First-principles data

Pca21-phase ZrO₂ doped with 3.12% Al and 3.12% Sc (cation-site basis) and containing 1.56% compensating O vacancies (O-site basis) (stress-free, one quasi-random Zr30AlScO63 cell, single domain, axis 1 the long one and 3 along the polarization as counted from fluorite) was studied in r²SCAN (remark: not checked against measurements), where its elastic stiffness constant C11 equals 319 GPa, its elastic stiffness constant C22 equals 375 GPa, its elastic stiffness constant C33 equals 380 GPa, its elastic stiffness constant C23 equals 125 GPa, its elastic stiffness constant C13 equals 95 GPa and its elastic stiffness constant C12 equals 124 GPa.

wurtzite AlN with Sr on 4.17% of the cation sites and Zr on 4.17% of the cation sites (stress-free, one quasi-random Al44Sr2Zr2N48 cell, single domain) was studied in r²SCAN (remark: not checked against measurements), where its elastic stiffness constant C11 equals 353 GPa, its elastic stiffness constant C12 equals 136 GPa, its elastic stiffness constant C13 equals 111 GPa, its elastic stiffness constant C33 equals 329 GPa and its elastic stiffness constant C44 equals 107 GPa.